Q: What does HSE06 ΔSCF on r2SCAN geometries give for a Zn atom (with a share of the trapped electrons; neighbours O at 1.87 and 2.02 Å; nearest metal Zn at 2.44 Å; 3.09 Å from the defect) at interstitial H (charge -1; as a hydroxyl; nearest metals Zn at 2.4 Å, Zn at 2.5 Å, Zn at 2.5 Å, Zn at 2.8 Å and Zn at 3.1 Å) in amorphous gallium-zinc oxide (1:5 Ga:Zn) (remark: not checked against measurements; a learned potential made the glass; it may ionize in a larger cell; metals trap two of the electrons, and in HSE06 such forms are almost never as stable as charge +1; without the cell's charged background, about 0.2 eV higher per unit of positive charge)?
A: The XPS chemical shift ΔEb of the Zn 2p level relative to its mean in the defect-free film is -0.56 eV.